Computed values

r²SCAN gives cubic Zr2OsZn [#225] a density ρ of 10.08 g/cm^3, a decomposition energy ΔE_d (compound minus competing phases) of 71 meV per atom, a cohesive energy of 5.65 eV/atom and a DOS(E_F) of 0.51 per eV per atom. r²SCAN predicts that hexagonal ordered Ta0.5Nb0.5N [#187] has a density ρ of 11.58 g/cm^3, a decomposition energy ΔE_d (compound minus competing phases) of 16 meV per atom, a cohesive energy of 7.33 eV/atom and a DOS(E_F) of 0.04 per eV per atom. GGA-PBEsol gives tetragonal TiW2C [#129] a density ρ of 13.46 g/cm^3 and a DOS(E_F) of 0.45 per eV per atom. r²SCAN gives olivine-type Mg2GeS4 a density ρ of 2.87 g/cm^3, a decomposition energy ΔE_d (compound minus competing phases) of -38 meV per atom and a cohesive energy of 3.90 eV/atom.